Simulation summary

| formula | symmetry | case | method | remark | result |
|---|---|---|---|---|---|
| monoclinic gallium(III) oxide | - | O_i defect, net charge +1, oxygen site of coordination number 3, defect symmetry C1 | PBEsol at r2SCAN's lattice | - | bond length r(O–O) in the defect center 1.346 Å |
| ordered Hf0.5Zr0.5O2 | Pc, no. 7 | O_i–Ta_Hf complex, C1-symmetry defect of charge +1 at a 3-fold coordinated oxygen site, polar orthorhombic structure with alternating (001) layers of hafnium and zirconium | RPBE at r2SCAN's lattice | - | bond length r(O–O) in the defect center 1.457 Å |
| β-Si3N4(0001) with 6.0 NH2 and 6.0 NH per nm² | - | O atom (in O2; bonded to O) of reacted O3 (split into O2 (on Si) and H2NO (with NH2 from the slab, with no bond to the surface)), coverage 0.67 per nm² | r2SCAN+rVV10 | other products may be lower | bonded O–O distance 1.39 Å; vertical distance above the highest heavy atom of the adsorbate-free surface 1.0 Å |
| Si0.5Ge0.5(100)-(2×1), with one H on each dimer atom | - | O atom (bonded to O, and to Si of the surface; one of 2 alike) of intact adsorbed O3, coverage 0.82 per nm² | r2SCAN+rVV10 | one random arrangement of the alloy; at best metastable, as a reacted form is lower; a bond of the surface opens | bonded O–O distance 1.47 Å; O–Si bond length to the surface 1.70 Å; vertical distance above the highest heavy atom of the adsorbate-free surface 0.7 Å |
| low quartz (silicon dioxide) | - | O_i–O_i complex, C1 geometry, q = -2 | HSE06 at r2SCAN's lattice | further local modes may be missing | bond length r(O–O) in the defect center 1.442 Å |
| clean monoclinic HfO2(001) slab | - | O atom (bonded to O and Hf of the surface) of reacted O3 (split into O2 (on Hf) and O (on Hf and O)), coverage 0.95 × 10¹⁴ cm⁻² | r2SCAN+rVV10 | the surface is metastable, as it has a lower form; other products may be lower | O–O bond distance to the substrate surface 1.32 Å; O–Hf bond length to the surface 2.22 Å; vertical distance above the highest heavy atom of the adsorbate-free surface 0.8 Å |
| cubic indium(III) oxide | - | O_i–Hf_In complex, C1 geometry, q = +1 | PBEsol at r2SCAN's lattice | - | bond length r(O–O) in the defect center 1.469 Å |
| α-aluminum oxide | - | O_i–Cl_O complex, C1 geometry, q = +1 | HSE06 at r2SCAN's lattice | the structure may be metastable in r2SCAN | bond length r(O–O) in the defect center 1.386 Å |
| IGZO | P2/m, no. 10 | O_i–Mg_Zn complex, C1-symmetry configuration with q = +2, row-wise Ga–Zn order | PBEsol at r2SCAN's lattice | - | oxygen–oxygen bond distance (shortest in the defect centre) 1.441 Å; average distance between the defect Mg atom and 3 neighboring O atoms 1.944 Å |